formula; space group; case; theory; remark; smallest-magnitude principal value of the ¹⁴N hyperfine tensor [MHz]; ¹⁴N A-tensor eigenvalue of intermediate magnitude [MHz]; A(¹⁴N) principal value (largest in magnitude) [MHz]; core spin-polarisation contribution to the ¹⁴N Fermi contact term [MHz]
gallium(III) nitride (GaN); -; Va_Ga–Ge_Ga pair, charge -1, spin 1/2, about Cs symmetry, nucleus: N with 4 Ga at 1.94 to 1.97 Å, 2.97 Å from the atom with the most spin; hybrid DFT (HSE06); -; 2.68; 2.72; 9.19; -2.03
β-trisilicon tetranitride; P6₃/m; Va_N, charge 0, spin 1/2, on the N site with 3 Si at a mean 1.73 Å, about Cs symmetry, nucleus: N with 3 Si at 1.72 to 1.75 Å, 4.59 Å from the atom with the most spin; hybrid DFT (HSE06); -; 16.9; 17.0; 25.5; -2.49
aluminium nitride (AlN); -; Cᵢ, charge +3, spin 1/2, about C3v symmetry, nucleus: N with 1 C at 1.47 Å and 3 Al at 1.94 to 2.01 Å, 1.47 Å from the atom with the most spin, mean of 3 alike; hybrid DFT (HSE06); "this charge is never the stable one; a lower, rearranged state exists"; 3.67; 3.94; 18.7; -3.92
disilicon dinitride oxide (Si₂N₂O); Cmc2₁; Zn_Si, charge -1, spin 1/2, about C1 symmetry, nucleus: N with 2 Si at 1.73 Å and 1 Zn at 2.03 Å, with the most spin; hybrid DFT (HSE06); -; -11.4; -12.0; 99.4; -36.6
baddeleyite-type hafnium dioxide; -; N_O–N_O pair, charge +1, spin 1/2, on the O site with 3 Hf at a mean 2.08 Å and the O site with 3 Hf at a mean 2.08 Å, about C1 symmetry, nucleus: N with 1 N at 1.36 Å and 3 Hf at 2.19 to 2.20 Å, part of the defect, 1.36 Å from the atom with the most spin; hybrid DFT (HSE06); -; -8.78; -9.30; 29.1; -12.1
zincblende boron nitride; -; Hᵢ, charge 0, spin 1/2, about C3v symmetry, nucleus: N with 1 H at 1.05 Å and 3 B at 1.52 Å, 2.36 Å from the atom with the most spin; hybrid DFT (HSE06); -; 48.0; 48.0; 79.9; -10.0
low quartz (silicon dioxide); -; Fᵢ–N_O pair, charge -1, spin 1/2, about C1 symmetry, nucleus: N with 2 Si at 1.69 to 1.73 Å, part of the defect and with the most spin; hybrid DFT (HSE06); -; -11.8; -12.9; 108; -39.7
bixbyite indium sesquioxide; -; N_O–N_O pair, charge +3, spin 1/2, about C1 symmetry, nucleus: N with 1 N at 1.18 Å and 2 In at 2.34 to 2.45 Å, part of the defect, 1.18 Å from the atom with the most spin; hybrid DFT (HSE06); -; -15.5; -16.4; 53.4; -22.1